Calculated properties

TM predicts that tetragonal MgFeCu2N in P4/mmm, tetragonal has a volume of 11.8 Å³/atom.